Simulation summary

| Compound | Space group | Case | Method | net magnetization [Bohr magnetons per atom] |
|---|---|---|---|---|
| SmNiRuGe2 | I-4m2 | at 4.5 GPa | optB88-vdW+U+SOC | 1.11 |
| KGeVCl6 | C2, no. 5 | +−+− spin arrangement | r2SCAN | 0.00 |
| Ni5Si | C2/m, no. 12 | - | PBEsol | 0.05 |
| VTiNbS6 | Cm, no. 8 | uniaxial strain ∥ [010]: -1.5% | r²SCAN+D3(BJ) | 0.22 |
| Mo2WIn3O12 | C2/m, no. 12 | - | mTASK | 0.06 |
| Mn2Cu3Al | P4mm | - | mBEEF | 1.22 |
| MnAuLi | I4mm | spins parallel | N12 | 1.28 |
| Sc3HfCo4 | Pmmm | spins alternating (100) planes | r2SCAN | 0.00 |